[r2SCAN+rVV10] amorphous Si3N4 film surface with NH2 and NH site densities of 4.3 and 4.3 nm⁻², respectively, HfCl4 adsorbed on a full inhibitor layer of acetylacetone (enol) (bound by Hacac + NH2* → C5H7O2* + NH3; 3.4 per nm²), less one molecule per cell,, 1.16 nm² cell (remark: one patch of a glass that a learned potential made; the slab has a lower form): nearest-neighbor distance from the molecule's Hf to inhibitor O = 2.12 Å, z(Hf, precursor) − z(top heavy atom, undisturbed layer) = 1.4 Å, Bader charge of the adsorbate = -0.10 e
[r2SCAN+rVV10] amorphous SiO2 film surface with an areal OH density of 4.1/nm², HfI4 adsorbed on a full inhibitor layer of trimethoxy(propyl)silane (bound by Si(nPr)(OMe)3 + H* → SiC5H13O2* + CH4O; 2.8 per nm²), less one molecule per cell,, 1.45 nm² cell (remark: one patch of a glass that a learned potential made; the slab has a lower form): nearest-neighbor distance from the molecule's Hf to inhibitor O = 2.31 Å, z(Hf, precursor) − z(top heavy atom, undisturbed layer) = 0.1 Å, Bader charge of the adsorbate = -0.01 e
[r2SCAN+rVV10] amorphous HfO2 film surface with an areal OH density of 6.7/nm², tetrakis(dimethylamido)hafnium adsorbed on a full inhibitor layer of acetic acid (bound by AcOH + OH* → C2H3O2* + H2O; 6.7 per nm²), 1.19 nm² cell (remark: one patch of a glass that a learned potential made): nearest-neighbor distance from the molecule's Hf to inhibitor O = 2.33 Å, z(Hf, precursor) − z(top heavy atom, undisturbed layer) = 1.8 Å, Bader charge of the adsorbate = 0.00 e